First-principles data

formula	space group	system	experiment	theory	remark	result
RbCr₂F₇	P2/m	-	-	PBE+U	-	lattice constant a 6.309 Å; lattice constant b 3.920 Å; lattice constant c 6.967 Å; β of the conventional cell 100.5 °
NbMoO₅	Amm2	-1% uniaxial strain along [001]	-	PBEsol	-	lattice constant a 3.799 Å; lattice constant b 3.847 Å; lattice constant c 12.74 Å; density 4.794 g/cm³; mean distance to the nearest neighbour 1.899 Å; shortest distance from Mo to its first shell of neighbours 1.900 Å
HfZrN₂	P6̄m2	P-6m2 order with 50% unlike pairs	-	PBE	-	lattice constant a 3.173 Å; lattice constant c 16.42 Å; density 10.36 g/cm³; mean distance to the nearest neighbour 2.281 Å
Na2La2Mn3O10	I4/mmm	-	-	PBE+U	-	lattice constant a 3.814 Å; lattice constant c 28.11 Å
Hf3VCN3	I4mm	+1% biaxial strain in the (001) plane	-	PBE	doubtful	lattice constant a 4.532 Å; lattice constant c 8.947 Å; density 11.57 g/cm³; mean distance to the nearest neighbour 2.186 Å; shortest distance from V to its first shell of neighbours 2.073 Å; longest distance from V to its first shell of neighbours 2.403 Å
NbWS₄	P3̄m1	-	-	PBE+D3(BJ)	-	lattice constant a 3.224 Å; lattice constant c 23.99 Å; density 6.227 g/cm³; mean distance to the nearest neighbour 2.434 Å; shortest distance from Nb to its first shell of neighbours 2.447 Å; longest distance from Nb to its first shell of neighbours 2.451 Å
Y₆InAlN₈	C2/m	-0.75% uniaxial strain along [100]	-	PBEsol	-	lattice constant a 21.51 Å; lattice constant b 3.389 Å; lattice constant c 5.850 Å; density 6.152 g/cm³; mean distance to the nearest neighbour 2.321 Å; shortest distance from Al to its first shell of neighbours 2.179 Å
Si₂CGe	I4̄2d	-1% biaxial strain in the (001) plane	-	r2SCAN	-	lattice constant a 4.921 Å; lattice constant c 9.715 Å; density 3.975 g/cm³; mean distance to the nearest neighbour 2.041 Å; shortest distance from C to its first shell of neighbours 1.941 Å; longest distance from C to its first shell of neighbours 1.941 Å
Cd₆S₂SeTe₃	Cm	+2% biaxial strain in the (001) plane	-	LDA	-	lattice constant a 16.40 Å; lattice constant b 4.428 Å; lattice constant c 10.07 Å; density 5.673 g/cm³; mean distance to the nearest neighbour 2.607 Å; shortest distance from S to its first shell of neighbours 2.510 Å
L12 NiPt₃	-	-	-	PBE	-	lattice constant a 3.876 Å; density 18.36 g/cm³; mean distance to the nearest neighbour 2.741 Å
Ta₂Se₅	Cmmm	-	-	PBE	-	lattice constant a 5.165 Å; lattice constant b 15.59 Å; lattice constant c 5.007 Å; density 6.233 g/cm³; mean distance to the nearest neighbour 2.517 Å; shortest distance from Ta to another atom 2.479 Å
In₂GaPAs₂	Cm	+2% biaxial strain in the (001) plane	-	PBEsol	-	lattice constant a 14.02 Å; lattice constant b 4.234 Å; lattice constant c 5.790 Å; density 5.139 g/cm³; mean distance to the nearest neighbour 2.477 Å; shortest distance from Ga to its first shell of neighbours 2.380 Å
MgZnO₂	P3m1	-1.5% biaxial strain in the (0001) plane	-	LDA	-	lattice constant a 3.181 Å; lattice constant c 20.65 Å; density 4.466 g/cm³; mean distance to the nearest neighbour 1.941 Å; shortest distance from O to its first shell of neighbours 1.930 Å; longest distance from O to its first shell of neighbours 1.959 Å
CaPbTi2O5S	Amm2	at 2.5 GPa	-	PBE	-	lattice constant a 3.615 Å; lattice constant b 8.589 Å; lattice constant c 9.475 Å; density 5.137 g/cm³; mean distance to the nearest neighbour 2.021 Å; shortest distance from Ti to its first shell of neighbours 1.743 Å
Ru₃Ni₅Ge₂Si₂	P3m1	+1.6% biaxial strain in the (0001) plane	-	PBEsol	-	lattice constant a 4.060 Å; lattice constant c 10.18 Å; density 9.120 g/cm³; mean distance to the nearest neighbour 2.410 Å; shortest distance from Ru to its first shell of neighbours 2.397 Å; longest distance from Ru to its first shell of neighbours 2.881 Å
CoAg3	P-6m2	-2% biaxial strain in the (0001) plane	-	PBE	-	lattice constant a 2.768 Å; lattice constant c 9.551 Å; density 10.02 g/cm³; mean distance to the nearest neighbour 2.760 Å; shortest distance from Ag to its first shell of neighbours 2.758 Å; longest distance from Ag to its first shell of neighbours 2.991 Å
silver niobate	Pm3̄m	-	a = 3.96 Å (cubic Pm-3m, 903 K); AgNbO3 (phase not stated): density = 6.8 g/cm³ (theoretical (X-ray) density)	PBEsol	-	lattice constant a 3.943 Å; density 6.739 g/cm³; mean distance to the nearest neighbour 2.135 Å
HfTiB₄	P6/mmm	+3.6% uniaxial strain along [0001]	-	r2SCAN	-	lattice constant a 3.066 Å; lattice constant c 6.950 Å; density 7.910 g/cm³; mean distance to the nearest neighbour 2.007 Å; shortest distance from B to its first shell of neighbours 1.770 Å; longest distance from B to its first shell of neighbours 1.770 Å
MoN	P63/mmc	-	MoN (hexagonal): density = 9.18 g/cm³ (theoretical (full) density)	r2SCAN	-	lattice constant a 2.845 Å; lattice constant c 11.39 Å; density 9.142 g/cm³; mean distance to the nearest neighbour 2.156 Å
Tl₂CoF₅	Cmcm	-	-	PBE+U	-	lattice constant a 8.558 Å; lattice constant b 9.346 Å; lattice constant c 7.933 Å
In₂GaAlO₆	P6̄m2	+2.25% uniaxial strain along [0001]	-	PBEsol	-	lattice constant a 3.272 Å; lattice constant c 12.25 Å; density 6.173 g/cm³; mean distance to the nearest neighbour 1.976 Å; shortest distance from Al to its first shell of neighbours 1.889 Å; longest distance from Al to its first shell of neighbours 1.905 Å
MnCoPd3Ni3	P-4m2	-	-	PBEsol	-	lattice constant a 3.653 Å; lattice constant c 7.432 Å; density 10.20 g/cm³; mean distance to the nearest neighbour 2.578 Å; shortest distance from Mn to its first shell of neighbours 2.572 Å; longest distance from Mn to its first shell of neighbours 2.591 Å
Sn2GeSiO8	P2/m	+4.5% biaxial strain in the (001) plane	-	PBEsol	-	lattice constant a 4.749 Å; lattice constant b 3.144 Å; lattice constant c 8.658 Å; density 5.989 g/cm³; mean distance to the nearest neighbour 1.907 Å; shortest distance from O to its first shell of neighbours 1.752 Å
InCuGa₂O₄	P6̄m2	-	-	PBE	-	lattice constant a 3.031 Å; lattice constant c 12.41 Å; density 6.421 g/cm³; mean distance to the nearest neighbour 2.001 Å